Relaxed structures from a DFT study of these cases:
- an O vacancy with 2 N in place of 2 O beside it near the interface of monoclinic HfO2(001) on amorphous SiO2
- an O vacancy near the interface of monoclinic HfO2(001) on amorphous SiO2

They can include metastable forms and reference structures, such as a clean host or a free molecule. Learned potentials proposed many of the starting structures, and made any amorphous part.

A periodic cell (Hf50N2O175Si39, charge +2), relaxed in r2SCAN:
266
Lattice="11.4649 0 0 0.1224 11.5557 0 0 0 26.6217" pbc="T T T"
O 10.498 1.847 0.114
O 0.539 4.083 0.059
O 2.898 8.637 0.087
O 7.958 8.838 0.115
O 3.458 11.325 0.093
O 1.187 6.737 0.215
O 6.178 4.153 0.315
O 2.804 2.3 0.519
O 9.66 5.314 0.528
O 0.611 9.319 0.494
O 7.467 0.279 0.616
Hf 5.703 11.406 0.655
O 5.481 7.019 0.77
Hf 3.568 6.781 0.951
Hf 10.024 9.022 0.966
Hf 0.798 2.244 1.213
Hf 7.788 4.501 1.243
Hf 9.143 0.791 1.393
Hf 4.742 3.187 1.367
Hf 2.425 10.1 1.534
Hf 0.151 5.589 1.573
Hf 6.852 8.002 1.672
O 1.214 0.32 1.784
O 8.34 2.703 1.843
O 3.643 4.9 1.772
O 5.889 9.747 1.908
O 10.667 7.369 2.026
O 5.498 1.465 2.378
O 10.153 10.705 2.411
O 0.938 3.786 2.547
O 7.777 6.181 2.469
O 3.318 8.37 2.579
O 10.843 1.761 2.749
O 8.643 8.682 2.741
O 6.331 4.039 2.84
O 1.702 6.282 2.83
O 3.872 10.974 2.792
O 3.556 2.85 3.24
O 10.335 5.113 3.234
O 8.149 0.559 3.282
O 1.252 9.729 3.259
O 5.918 7.591 3.508
Hf 0.237 0.004 3.639
Hf 7.174 2.304 3.68
Hf 2.654 4.625 3.685
Hf 9.53 6.978 3.707
Hf 4.872 9.362 3.739
Hf 4.004 1.06 4.021
Hf 10.896 3.363 4.147
Hf 1.805 7.945 4.114
Hf 8.705 10.32 4.089
Hf 6.353 5.704 4.161
O 1.969 0.768 4.44
O 4.355 5.404 4.491
O 6.697 10.027 4.492
O 8.894 3.002 4.57
O 11.266 7.537 4.607
O 10.569 10.562 5.048
O 5.892 1.32 5.06
O 1.336 3.641 5.107
O 8.251 5.933 5.122
O 3.683 8.244 5.174
O 11.178 1.479 5.338
O 6.63 3.782 5.403
O 2.095 6.092 5.431
O 8.994 8.399 5.405
O 4.414 10.724 5.367
O 3.629 2.054 5.925
O 1.404 9.025 5.905
O 8.31 11.375 5.937
O 10.534 4.435 5.965
O 6.002 6.61 6.075
Hf 1.627 1.735 6.269
Hf 8.519 4.078 6.342
Hf 10.903 8.645 6.337
Hf 6.326 10.979 6.289
Hf 3.976 6.376 6.36
Hf 9.938 0.454 6.705
Hf 5.358 2.742 6.708
Hf 3.159 9.651 6.736
Hf 0.798 5.109 6.766
Hf 7.749 7.365 6.782
O 4.387 4.521 7.133
O 6.793 9.166 7.149
O 2.222 11.458 7.115
O 9.119 2.328 7.299
O 11.415 6.924 7.329
O 10.912 10.332 7.609
O 6.271 1.064 7.706
O 1.657 3.395 7.712
O 8.614 5.684 7.761
O 4.083 7.963 7.799
O 0.147 1.302 7.91
O 7.051 3.63 7.987
O 2.492 5.951 8.048
O 4.826 10.535 7.963
O 9.403 8.208 8.087
O 2.047 9.247 8.486
O 8.88 0.101 8.581
O 4.289 2.4 8.592
O 11.176 4.759 8.661
O 6.729 7.08 8.706
Hf 7.906 1.869 8.915
Hf 3.376 4.224 8.924
Hf 5.745 8.84 8.948
Hf 1.094 11.033 8.859
Hf 10.34 6.608 9.15
Hf 4.719 0.56 9.316
Hf 0.143 2.906 9.264
Hf 7.189 5.235 9.364
Hf 2.555 7.544 9.439
Hf 9.445 9.819 9.388
O 2.732 0.098 9.839
O 5.172 4.944 9.775
O 7.44 9.588 9.815
O 11.348 9.826 10.042
O 0.626 7.131 10.114
O 9.623 2.187 10.203
O 2 3.127 10.242
O 6.582 0.857 10.303
O 9.048 5.376 10.331
O 0.466 1.04 10.362
O 7.367 3.34 10.53
O 4.473 7.757 10.46
O 2.909 5.538 10.599
O 5.16 10.195 10.569
O 9.726 7.978 10.865
O 4.287 1.526 11.147
O 2.284 9.001 11.087
O 11.243 3.794 11.254
O 9.085 10.938 11.26
Hf 2.266 1.391 11.356
O 6.824 6.161 11.504
Hf 10.369 0.703 11.636
Hf 9.174 3.808 11.644
Hf 4.834 5.883 11.563
Hf 7.078 10.541 11.632
Hf 6.123 2.256 11.815
Hf 0.37 8.483 11.848
Hf 1.502 4.663 11.954
Hf 3.983 9.255 11.969
O 0.238 10.719 12.131
O 5.022 3.94 12.368
Hf 8.434 7.182 12.433
O 1.647 6.862 12.474
O 7.366 8.848 12.482
N 0.835 0.338 12.819
O 2.507 2.941 12.769
O 7.259 0.774 12.902
O 9.43 5.182 13.048
O 4.156 7.525 13.029
O 5.196 10.759 12.996
O 9.665 1.913 13.088
O 7.575 3.211 13.075
O 3.312 5.222 13.268
O 10.618 7.322 13.28
Si 3.915 3.404 13.509
O 4.871 1.877 13.57
O 0.494 4.926 13.596
Si 2.803 6.743 13.609
Si 8.175 1.866 13.772
N 1.577 9.375 13.779
Si 10.661 5.793 13.972
Si 4.894 0.326 14.181
Si 0.745 10.855 14.191
O 8.078 6.956 14.375
O 10.639 10.56 14.621
O 3.436 0.062 14.748
O 3.764 3.532 15.073
O 2.378 7.137 15.099
Si 1.744 8.639 15.319
O 5.942 0.272 15.39
O 8.028 1.75 15.362
O 10.501 5.515 15.549
O 1.26 11.545 15.594
O 9.056 8.869 15.835
Si 8.154 7.521 15.878
O 0.28 8.638 16.021
Si 10.449 9.638 15.984
Si 2.753 11.139 16.074
O 2.783 9.524 16.227
Si 6.709 1.388 16.298
O 6.67 7.827 16.396
O 5.825 2.73 16.495
Si 4.443 3.59 16.53
O 4.667 5.157 16.805
O 8.774 6.55 17.036
Si 10.179 5.763 17.132
O 10.408 10.489 17.349
O 3.204 0.322 17.36
O 3.349 2.97 17.527
O 4.448 7.71 17.625
O 7.067 0.75 17.72
O 11.385 6.651 17.745
Si 5.957 8.304 17.757
O 6.185 9.895 17.817
Si 4.058 6.163 17.931
O 2.468 5.996 18.022
O 10.068 4.492 18.163
Si 2.967 1.618 18.315
O 1.421 1.627 18.729
Si 6.99 10.996 18.691
Si 1.108 6.361 18.806
Si 10.097 10.558 18.94
O 6.54 7.697 19.154
O 8.481 10.55 19.155
O 4.806 5.71 19.291
O 10.667 0.337 19.512
O 3.993 1.52 19.531
Si 10.696 4.304 19.686
O 0.631 5.12 19.725
O 1.375 7.665 19.699
O 10.785 9.318 19.735
Si 0.332 1.411 19.913
Si 6.037 6.442 20.043
O 6.017 11.267 19.951
O 10.991 2.784 20.093
O 7.28 5.45 20.274
O 1.803 10.115 20.446
Si 0.712 8.904 20.467
Si 4.822 0.705 20.645
O 9.72 4.873 20.842
O 1.163 0.964 21.25
O 5.77 1.744 21.421
Si 8.261 5.011 21.486
O 5.434 6.846 21.501
Si 2.197 11.205 21.596
O 3.799 11.52 21.553
O 5.18 4.208 21.987
O 0.455 8.515 22.026
O 7.705 3.585 22.083
Si 6.205 2.996 22.317
Si 5.015 5.712 22.576
O 8.26 6.175 22.644
O 1.736 10.564 23.035
O 3.53 5.842 23.136
Si 0.736 9.311 23.405
O 6.043 2.435 23.844
O 5.992 5.827 23.865
Si 7.395 6.587 23.966
O 10.792 9.802 24.006
O 10.13 0.699 24.339
O 7.135 8.154 24.251
O 11.215 2.992 24.421
O 1.734 4.625 24.379
O 8.285 10.414 24.512
O 3.53 1.423 24.583
Si 3.233 5.151 24.573
O 1.339 8.36 24.575
O 10.749 5.523 24.759
Si 9.812 10.768 24.817
Si 4.821 2.411 24.875
O 4.174 3.878 24.953
Si 0.341 4.354 25.063
Si 11.089 1.618 25.207
O 8.168 6.013 25.283
Si 7.287 9.395 25.287
O 1.129 1.091 25.691
O 3.457 6.189 25.738
O 5.953 10.174 25.728
Si 9.701 6.218 25.764
Si 2.768 1.096 25.974
O 10.154 7.726 26.019
Si 1.397 8.21 26.175
O 5.237 1.816 26.355
O 9.974 10.78 26.444

A periodic cell (Hf50N2O175Si39, charge +2), relaxed in r2SCAN:
266
Lattice="11.4649 0 0 0.1224 11.5557 0 0 0 26.6217" pbc="T T T"
O 10.501 1.821 0.119
O 0.555 4.062 0.055
O 2.892 8.617 0.088
O 7.953 8.825 0.135
O 3.453 11.296 0.105
O 1.178 6.721 0.192
O 6.151 4.135 0.311
O 2.796 2.27 0.523
O 0.604 9.297 0.498
O 9.669 5.276 0.555
O 7.463 0.227 0.657
Hf 5.69 11.377 0.681
O 5.47 6.988 0.782
Hf 3.555 6.758 0.941
Hf 10.014 9 0.976
Hf 0.797 2.215 1.22
Hf 7.766 4.474 1.234
Hf 9.14 0.767 1.411
Hf 4.728 3.165 1.381
Hf 2.413 10.073 1.546
Hf 0.151 5.569 1.573
Hf 6.84 7.973 1.685
O 1.207 0.296 1.804
O 8.312 2.668 1.823
O 3.618 4.874 1.767
O 5.861 9.706 1.91
O 10.654 7.343 2.022
O 5.487 1.435 2.391
O 10.146 10.673 2.43
O 0.925 3.758 2.547
O 7.767 6.145 2.472
O 3.302 8.342 2.583
O 8.629 8.655 2.75
O 10.831 1.728 2.756
O 6.308 4.011 2.831
O 1.693 6.264 2.825
O 3.862 10.947 2.8
O 3.536 2.819 3.245
O 8.163 0.54 3.322
O 10.352 5.101 3.251
O 1.245 9.707 3.276
O 5.909 7.561 3.523
Hf 7.145 2.271 3.679
Hf 2.633 4.597 3.683
Hf 9.517 6.949 3.709
Hf 0.343 11.529 3.66
Hf 4.848 9.327 3.751
Hf 3.984 1.028 4.035
Hf 10.87 3.331 4.145
Hf 1.786 7.918 4.126
Hf 8.683 10.281 4.114
Hf 6.337 5.666 4.164
O 1.95 0.727 4.464
O 8.862 3.025 4.512
O 4.337 5.367 4.491
O 6.67 10.02 4.478
O 11.246 7.543 4.592
O 5.877 1.276 5.066
O 1.318 3.602 5.108
O 8.231 5.897 5.129
O 10.564 10.518 5.1
O 3.661 8.211 5.188
O 11.151 1.434 5.361
O 6.597 3.738 5.397
O 2.073 6.052 5.417
O 8.965 8.357 5.402
O 4.378 10.687 5.376
O 3.607 2.022 5.929
O 1.381 8.99 5.935
O 10.506 4.349 5.976
O 8.299 11.252 5.994
O 5.977 6.554 6.084
Hf 1.604 1.71 6.287
Hf 8.487 4.019 6.329
Hf 10.87 8.612 6.348
Hf 6.292 10.944 6.3
Hf 3.951 6.326 6.359
Hf 9.924 0.39 6.743
Hf 5.333 2.7 6.723
Hf 0.782 5.044 6.753
Hf 7.724 7.319 6.78
Hf 3.13 9.623 6.758
O 8.963 2.19 7.141
O 6.724 9.093 7.113
O 4.368 4.481 7.152
O 11.326 6.84 7.241
O 2.221 11.449 7.172
O 6.218 1.015 7.702
O 1.655 3.349 7.716
O 10.919 10.247 7.742
O 8.6 5.631 7.776
O 4.038 7.926 7.807
O 0.127 1.263 7.945
O 7.024 3.603 7.995
O 2.465 5.906 8.028
O 4.794 10.492 7.968
O 9.369 8.191 8.074
O 2 9.235 8.528
O 8.903 0.079 8.647
O 4.25 2.354 8.605
O 11.16 4.705 8.615
O 6.712 7.021 8.722
Hf 7.895 1.845 8.907
Hf 3.328 4.171 8.935
Hf 5.735 8.79 8.93
Hf 1.101 11.058 8.902
Hf 10.224 6.484 9.037
Hf 4.698 0.522 9.339
Hf 0.093 2.881 9.318
Hf 7.131 5.167 9.415
Hf 2.553 7.499 9.409
Hf 9.438 9.801 9.435
O 7.45 9.579 9.735
O 9.602 2.497 9.839
O 5.115 4.875 9.822
O 2.703 0.036 9.931
O 0.571 7.057 9.918
O 6.586 0.791 10.292
O 1.98 3.095 10.29
O 8.98 5.356 10.398
O 4.464 7.714 10.448
O 11.34 10.021 10.391
O 0.354 0.972 10.473
O 7.31 3.265 10.55
O 5.173 10.156 10.519
O 2.855 5.523 10.605
O 9.699 7.895 10.765
O 2.205 8.851 11.122
O 4.292 1.477 11.18
O 11.248 3.825 11.26
Hf 2.23 1.392 11.444
O 9.102 10.72 11.384
O 6.745 6.056 11.529
Hf 9.205 3.622 11.596
Hf 4.76 5.825 11.604
Hf 0.165 8.129 11.632
Hf 7.094 10.431 11.62
Hf 6.136 2.153 11.829
Hf 3.943 9.25 11.863
Hf 10.946 11.523 11.935
Hf 1.517 4.593 12.017
Hf 8.396 7.016 12.382
O 7.31 8.675 12.365
O 5.077 3.876 12.452
O 1.539 6.793 12.463
O 9.679 1.565 12.773
O 2.594 2.977 12.8
O 7.198 0.592 12.897
N 1.01 0.713 12.98
O 7.671 2.988 13.048
O 4.057 7.616 13.034
O 0.374 9.675 12.963
O 5.16 10.646 12.999
O 9.339 4.978 13.084
O 10.536 7.092 13.142
O 3.318 5.312 13.276
Si 4.013 3.246 13.548
Si 8.291 1.602 13.64
O 4.837 1.727 13.627
Si 2.728 6.795 13.571
O 0.466 4.804 13.651
N 1.516 9.85 13.907
Si 10.579 5.613 13.952
Si 4.941 0.166 14.224
O 8.166 7.016 14.358
Si 0.895 11.477 14.424
O 10.752 11.127 14.763
O 2.166 7.329 14.979
O 3.698 11.362 14.957
O 3.894 3.585 15.074
O 8.202 1.529 15.254
Si 1.509 8.778 15.325
O 6.053 0.167 15.376
O 10.408 5.451 15.547
O 8.898 9.289 15.486
Si 8.268 7.786 15.762
O 11.44 8.755 15.79
O 1.348 0.375 15.869
Si 10.317 9.95 15.863
Si 6.869 1.299 16.212
Si 2.834 11.145 16.299
O 6.022 2.683 16.352
O 6.798 7.871 16.397
O 2.477 9.558 16.371
Si 4.645 3.541 16.497
O 4.862 5.094 16.849
O 9.144 7.092 16.958
Si 10.307 5.974 17.083
O 10.317 10.562 17.341
O 3.57 2.855 17.469
O 0.239 6.662 17.53
O 3.39 0.203 17.6
O 4.598 7.662 17.633
O 7.171 0.731 17.682
Si 6.097 8.287 17.784
O 6.289 9.879 17.873
Si 4.242 6.107 17.961
O 2.658 5.938 18.093
O 10.033 4.823 18.228
Si 3.118 1.619 18.387
O 1.549 1.679 18.707
Si 7.051 11.032 18.715
Si 1.27 6.415 18.755
Si 10.132 10.633 18.954
O 6.683 7.667 19.175
O 4.981 5.664 19.321
O 8.531 10.628 19.256
O 10.751 0.414 19.458
O 1.478 7.766 19.6
O 4.067 1.673 19.666
Si 10.74 4.45 19.683
O 0.672 5.268 19.719
O 10.862 9.386 19.694
Si 0.409 1.504 19.853
O 11.069 2.893 19.917
O 6.025 11.332 19.923
Si 6.177 6.428 20.089
O 7.42 5.449 20.348
Si 0.794 8.965 20.422
O 1.857 10.198 20.427
Si 4.883 0.754 20.71
O 9.834 4.874 20.955
O 1.201 1.052 21.219
O 5.892 1.702 21.522
O 5.522 6.827 21.527
O 3.707 0.014 21.582
Si 8.364 5.005 21.585
Si 2.218 11.282 21.594
O 5.263 4.183 21.991
O 0.533 8.547 21.976
O 7.792 3.58 22.172
Si 6.289 2.99 22.387
Si 5.065 5.683 22.582
O 8.321 6.165 22.742
O 1.72 10.626 23.016
O 3.565 5.802 23.108
Si 0.752 9.338 23.376
O 6.082 2.46 23.917
O 6.011 5.79 23.893
Si 7.402 6.565 24.031
O 10.785 9.791 23.96
O 10.131 0.68 24.343
O 7.125 8.13 24.29
O 11.248 2.961 24.422
O 1.715 4.667 24.357
O 8.286 10.388 24.518
O 3.548 1.393 24.595
Si 3.231 5.144 24.557
O 1.348 8.396 24.561
O 10.711 5.476 24.77
Si 9.816 10.742 24.811
Si 4.824 2.4 24.904
O 4.139 3.852 24.952
Si 0.343 4.337 25.063
Si 11.097 1.591 25.213
Si 7.285 9.384 25.31
O 8.141 5.988 25.367
O 1.133 1.051 25.693
O 3.466 6.187 25.715
O 5.95 10.167 25.738
Si 9.694 6.186 25.796
Si 2.771 1.065 25.98
O 10.144 7.7 26.022
Si 1.393 8.202 26.163
O 5.23 1.795 26.381
O 9.982 10.75 26.438

A periodic cell (Hf50N2O175Si39, charge +2), relaxed in r2SCAN:
266
Lattice="11.4649 0 0 0.1224 11.5557 0 0 0 26.6217" pbc="T T T"
O 0.556 4.058 0.094
O 2.945 8.605 0.134
O 7.985 8.793 0.112
O 3.484 11.304 0.104
O 10.521 1.825 0.158
O 6.231 4.109 0.313
O 1.218 6.713 0.261
O 2.839 2.284 0.512
O 9.678 5.308 0.524
O 0.65 9.299 0.543
O 7.511 0.261 0.607
Hf 5.75 11.384 0.615
O 5.517 6.985 0.797
Hf 3.605 6.752 1.01
Hf 10.054 8.998 0.99
Hf 0.831 2.224 1.247
Hf 4.774 3.154 1.335
Hf 7.821 4.485 1.265
Hf 9.173 0.768 1.421
Hf 0.175 5.567 1.601
Hf 2.468 10.085 1.567
Hf 6.878 7.994 1.685
O 1.258 0.308 1.814
O 3.697 4.868 1.802
O 8.386 2.69 1.863
O 5.906 9.74 1.9
O 10.698 7.349 2.048
O 5.526 1.452 2.34
O 10.19 10.688 2.441
O 7.81 6.171 2.488
O 0.968 3.772 2.574
O 3.352 8.356 2.611
O 10.886 1.741 2.796
O 6.367 4.027 2.848
O 1.749 6.261 2.848
O 8.673 8.672 2.754
O 3.896 10.958 2.823
O 3.576 2.824 3.217
O 8.173 0.546 3.289
O 10.361 5.1 3.254
O 1.291 9.721 3.288
O 5.949 7.591 3.519
Hf 7.219 2.304 3.689
Hf 2.703 4.603 3.699
Hf 9.563 6.972 3.732
Hf 0.412 11.549 3.677
Hf 4.909 9.361 3.759
Hf 4.042 1.058 4.019
Hf 1.841 7.931 4.139
Hf 8.749 10.314 4.109
Hf 10.935 3.357 4.178
Hf 6.39 5.699 4.171
O 2.008 0.767 4.468
O 4.389 5.401 4.503
O 6.736 10.032 4.499
O 8.933 2.992 4.59
O 11.299 7.535 4.628
O 5.926 1.33 5.049
O 1.374 3.648 5.129
O 8.286 5.938 5.144
O 10.617 10.562 5.084
O 3.712 8.26 5.183
O 11.236 1.485 5.417
O 6.679 3.801 5.407
O 9.031 8.408 5.425
O 4.456 10.731 5.39
O 2.131 6.099 5.458
O 3.665 2.098 5.89
O 1.439 9.028 5.929
O 8.362 11.382 5.936
O 10.57 4.45 5.976
O 6.03 6.634 6.067
Hf 1.685 1.756 6.302
Hf 6.374 10.983 6.298
Hf 8.562 4.083 6.361
Hf 4.006 6.397 6.372
Hf 10.94 8.651 6.366
Hf 9.988 0.428 6.749
Hf 5.389 2.772 6.696
Hf 3.179 9.678 6.748
Hf 0.84 5.098 6.792
Hf 7.767 7.377 6.797
O 4.447 4.562 7.146
O 2.265 11.497 7.139
O 6.822 9.178 7.157
O 9.172 2.324 7.298
O 11.461 6.925 7.35
O 6.321 1.096 7.693
O 1.7 3.396 7.733
O 10.965 10.304 7.666
O 8.652 5.697 7.787
O 4.066 8.005 7.781
O 7.099 3.648 7.999
O 4.873 10.561 7.98
O 0.192 1.29 8.071
O 2.531 5.961 8.083
O 9.435 8.204 8.119
O 8.852 0.086 8.54
O 4.303 2.423 8.511
O 2.043 9.302 8.531
O 11.199 4.741 8.669
O 6.715 7.084 8.681
Hf 7.984 1.896 8.919
Hf 1.204 11.117 8.939
Hf 3.448 4.268 8.958
Hf 5.723 8.85 8.968
Hf 10.389 6.602 9.147
Hf 4.835 0.636 9.278
Hf 0.267 2.934 9.368
Hf 7.227 5.273 9.377
Hf 9.414 9.838 9.398
Hf 2.571 7.576 9.469
O 2.851 0.172 9.846
O 5.226 4.961 9.823
O 7.415 9.529 9.833
O 0.637 7.134 10.137
O 9.721 2.176 10.224
O 11.223 10.394 10.198
O 6.667 0.903 10.3
O 2.102 3.263 10.277
O 9.084 5.466 10.395
O 4.464 7.799 10.39
O 7.469 3.405 10.517
O 2.973 5.63 10.639
O 5.147 10.274 10.628
O 0.666 1.178 10.706
O 9.836 8.084 10.897
O 4.463 1.79 11.001
O 2.154 9.028 11.127
O 8.921 11.015 11.141
O 11.307 3.934 11.248
Hf 10.405 0.456 11.522
Hf 2.559 1.419 11.456
O 6.869 6.265 11.499
Hf 9.282 3.829 11.592
Hf 4.879 6.023 11.559
Hf 7.046 10.498 11.672
Hf 6.256 2.33 11.81
Hf 1.589 4.694 11.973
Hf 0.329 8.369 11.954
Hf 3.824 9.575 12.028
O 5.218 4.055 12.448
Hf 8.496 7.171 12.499
O 1.661 6.806 12.55
O 7.588 8.887 12.556
O 11.197 10.499 12.648
O 2.656 3.055 12.795
N 2.907 11.389 12.818
O 7.184 0.706 12.963
O 7.846 3.053 13.025
O 4.102 7.739 12.982
O 9.454 5.057 13.129
O 9.771 1.435 13.196
O 5.407 10.638 13.158
O 3.487 5.334 13.309
O 10.599 7.175 13.307
O 4.951 1.925 13.501
Si 4.053 3.556 13.531
O 0.565 4.832 13.65
Si 2.886 6.835 13.628
Si 8.274 1.666 13.78
N 1.26 9.047 13.886
Si 10.702 5.649 14.014
Si 4.998 0.385 14.074
O 3.302 0.124 14.236
Si 0.227 10.358 14.17
O 8.059 6.918 14.428
O 0.865 0.024 14.963
O 10.372 10.056 15.045
O 3.891 3.539 15.107
O 2.577 7.144 15.175
O 7.929 1.645 15.357
Si 1.744 8.531 15.413
O 5.63 0.406 15.536
O 10.552 5.427 15.6
Si 2.438 11.294 15.6
Si 8.065 7.168 16.016
O 2.689 9.753 15.999
Si 6.63 1.427 16.356
O 9.17 8.279 16.443
O 0.452 8.397 16.37
Si 10.475 9.181 16.412
O 6.61 7.652 16.483
O 5.866 2.829 16.642
Si 4.458 3.66 16.613
O 2.807 0.719 16.727
O 4.576 5.238 16.878
O 8.484 5.897 16.962
Si 10.035 5.465 17.148
O 3.36 3.056 17.633
O 4.315 7.794 17.608
O 7.029 0.722 17.737
O 10.528 10.184 17.651
Si 5.866 8.291 17.76
O 6.188 9.87 17.757
O 2.266 6.097 17.946
Si 3.872 6.255 17.942
O 11.027 6.519 17.897
Si 2.824 1.605 18.1
O 10.119 4.152 18.118
O 1.337 1.604 18.698
Si 6.968 10.952 18.686
Si 0.902 6.319 18.802
O 3.89 0.999 19.123
O 6.384 7.737 19.197
O 8.437 10.515 19.198
Si 10.053 10.474 19.163
O 4.549 5.85 19.358
O 10.623 0.303 19.584
Si 10.659 4.169 19.685
O 0.575 5.027 19.718
O 1.147 7.623 19.691
Si 0.319 1.353 19.951
O 6.038 11.188 19.983
Si 5.865 6.48 20.07
O 10.624 9.316 20.138
O 11.002 2.714 20.248
O 7.094 5.447 20.207
Si 4.721 0.608 20.459
O 1.745 10.01 20.485
Si 0.632 8.822 20.607
O 9.566 4.804 20.687
O 5.47 1.891 21.08
O 1.189 0.892 21.244
Si 8.119 4.954 21.364
O 3.779 11.466 21.477
O 5.366 6.887 21.561
Si 2.193 11.121 21.593
O 7.545 3.513 21.907
O 5.059 4.26 21.977
Si 6.024 2.971 22.136
O 0.551 8.368 22.157
Si 4.969 5.741 22.63
O 8.195 6.086 22.552
O 1.782 10.509 23.055
O 3.504 5.888 23.233
Si 0.801 9.257 23.478
O 5.901 2.275 23.612
O 5.997 5.806 23.881
Si 7.42 6.538 23.919
O 10.857 9.778 24.046
O 7.186 8.11 24.219
O 10.149 0.671 24.371
O 1.785 4.501 24.423
O 11.195 2.974 24.465
O 8.338 10.36 24.515
O 3.481 1.383 24.566
Si 3.257 5.094 24.626
O 1.409 8.33 24.648
Si 4.809 2.332 24.788
O 10.837 5.529 24.78
Si 9.854 10.732 24.843
O 4.248 3.833 24.908
Si 0.372 4.317 25.096
Si 11.096 1.595 25.246
O 8.245 5.974 25.202
Si 7.33 9.34 25.273
O 1.134 1.066 25.727
O 5.998 10.132 25.705
O 3.472 6.083 25.829
Si 9.747 6.206 25.756
Si 2.775 1.067 25.986
O 10.19 7.715 26.034
Si 1.441 8.185 26.241
O 5.279 1.77 26.266
O 10.01 10.75 26.47
